In2Al2SbAs3 (R3m, no. 160) by DFT (PBE) (remark: doubtful: it includes the strain energy of another functional's geometry) -> energy of formation -0.26 eV/atom
Al2CS (R3m, no. 160) by DFT (PBEsol) -> energy of formation -0.45 eV/atom
SrCo3O4 (Pm-3m, no. 221) by DFT (PBE) -> energy of formation -0.75 eV/atom
Sr2BiH (P4/mmm, no. 123) by PET-MAD-S 1.6 (machine-learned potential) -> energy of formation -0.90 eV/atom
PtCoNiSi6 (I4mm, no. 107) by DFT (PBE) -> energy of formation -0.43 eV/atom
HfZrNbN3 (I4mm, no. 107) by rSCAN (remark: doubtful: it includes the strain energy of another functional's geometry) -> energy of formation -1.76 eV/atom
NiCu2Zn (P4/mmm, no. 123) by SevenNet-l3i5 (machine-learned potential) -> energy of formation -0.13 eV/atom
TaMoCN (R3m, no. 160) by WC (remark: doubtful: it includes the strain energy of another functional's geometry) -> energy of formation -0.56 eV/atom
CuAu-ordered GaAlN2 (P-4m2) by DFT (PBEsol) -> energy of formation -1.06 eV/atom
Pt3Ni4 (Cm, no. 8), ferromagnetically ordered by DFT (r2SCAN) (remark: doubtful: it includes the strain energy of another functional's geometry) -> energy of formation -0.09 eV/atom
SrTaTe3 (P63/mmc, no. 194) by PET-OMat-S (machine-learned potential) -> energy of formation -0.68 eV/atom
Pb2SeS, sheet by PET-OMat-S (machine-learned potential) -> energy of formation -0.50 eV/atom
CrVPt2Cd2 (Cm, no. 8) by DFT (PBE) -> energy of formation 0.11 eV/atom
AgAuSn (I4/mmm, no. 139) by RPBE (remark: doubtful: it includes the strain energy of another functional's geometry) -> energy of formation 0.00 eV/atom
InScAlN3 (P3m1) by DFT (PBEsol) -> energy of formation -1.01 eV/atom
TaVMoO8 (P1, no. 1), P1 chemical order, 80% hetero-pairs by DFT (LDA) (remark: doubtful: it includes the strain energy of another functional's geometry) -> energy of formation -2.64 eV/atom
Ti2NbAl5 (Pmm2, no. 25) by rev-vdW-DF2 (remark: doubtful: it includes the strain energy of another functional's geometry) -> energy of formation -0.40 eV/atom
MoPb2 (P6222) by DFT (LDA) -> energy of formation 0.64 eV/atom
CoPd2Si6 (Immm, no. 71) by optB86b-vdW (remark: doubtful: it includes the strain energy of another functional's geometry) -> energy of formation -0.28 eV/atom
SiHfCN (P4/mmm) by MACE-MPA-0 (machine-learned potential) -> energy of formation -0.39 eV/atom
HfFeH2 (Cmmm, no. 65) by MACE-MPA-0 (machine-learned potential) -> energy of formation -0.26 eV/atom
AlSb (Immm, no. 71) by PET-OMAD-S (machine-learned potential) -> energy of formation 0.05 eV/atom; vs experiment: AlSb (cubic, F-43m): formation enthalpy = -50.2 kJ/mol (298 K)
Pb2SnZr3O9 (P-3m1, no. 164) by r²SCAN+rVV10 -> energy of formation -2.65 eV/atom
BeHgZn2Te4 (C2, no. 5) by DFT (PBE) -> energy of formation -0.23 eV/atom
AuReO4 (I41/a, no. 88) by SevenNet-l3i5 (machine-learned potential) -> energy of formation -0.98 eV/atom
V7WCN5 (Amm2, no. 38) by DFT (PBE) (remark: doubtful) -> energy of formation -0.77 eV/atom
Li4Au2GaPb (R3m, no. 160) by DFT (PBEsol) -> energy of formation -0.45 eV/atom
Ag5AsBr2 (R-3m, no. 166) by MACE-MPA-0 (machine-learned potential) -> energy of formation -0.10 eV/atom
LaPdSn (P-62m, no. 189) by MS2 (remark: doubtful: it includes the strain energy of another functional's geometry) -> energy of formation -1.01 eV/atom
W4S5Se3 (Pm), Pm order with 18% unlike pairs by PET-OMAD-S+D3(BJ) (machine-learned potential) -> energy of formation -0.85 eV/atom
KCoV2O7 (P2/c, no. 13) by PBE+U -> energy of formation -2.12 eV/atom
SrCd2PSb (P3m1, no. 156) by DFT (PBEsol) -> energy of formation -0.52 eV/atom